{"formula": "tetragonal Cd4MgTe5", "sg": "I-4m2, #119", "xc": "a fit to the RPA's screening (on r2SCAN's bands)", "inverse range of the screening [Å⁻¹]": 1.12}
{"formula": "LaGeS3", "sg": "P21/c", "xc": "HSE06 hybrid DFT", "calculated band gap [eV]": 2.8}